Computed values

compound & space group & system & functional & density of states within about 0.2 eV of the Fermi level [states/eV per atom] \\
\hline
eta-AuSn4 & Ccce & - & DFT (PBEsol) & 0.474 \\
L12 HfAl3 & Pm-3m & (111) surface, 7.0 Å film & DFT (PBEsol) & 0.468 \\